First-principles data

[r2SCAN+rVV10 with HSE06 band edges] orthorhombic PtGe(001)/rhombohedral CuAlO₂(01-12) interface (remark: this method failed a lab check: a barrier's change between two metals on one substrate): electron barrier = 1.81 eV, hole barrier = 1.69 eV
[r2SCAN+rVV10 with HSE06 band edges] TaN(10-10) [P-6m2]/monoclinic Ag₂ZnSiO₄(010) interface (remark: this method failed a lab check: a barrier's change between two metals on one substrate): electron barrier = 0.05 eV, hole barrier = 2.13 eV
[r2SCAN with HSE06 band edges] FeAs on ZnO(0001) (remark: this method failed its lab check): electron barrier = -0.15 eV, hole barrier = 2.65 eV
[r2SCAN with HSE06 band edges] ZrSi₂ on 3C-SiC(110) (remark: this method failed its lab check): electron barrier = 0.80 eV, hole barrier = 1.42 eV
[r2SCAN with hybrid band edges] Ca₀.₉B₀.₁O₁.₀₅/GaN stack (remark: a learned potential made the glass; this method failed a lab check: barrier for electrons): electron barrier = 1.501 eV
[DFT-r2SCAN] TiN(001) film on InP(001) substrate, C on the P site at the interface, areal density 1.43 × 10¹⁴ cm⁻² (remark: the Fermi level reaches a band edge; an idealized interface; this method failed its lab check on Si and Ge): electron barrier = 0.92 eV, hole barrier = 0.11 eV
[r2SCAN+rVV10 with HSE06 band edges] cubic V₃Sb(100)/rock-salt MgO(100) interface (remark: this method failed a lab check: a barrier's change between two metals on one substrate): electron barrier = 2.62 eV, hole barrier = 4.07 eV
[r2SCAN+rVV10 with HSE06 band edges] Nb(110) on Sr-ended SrZrO3(101) (orthorhombic perovskite structure): electron barrier = 0.82 eV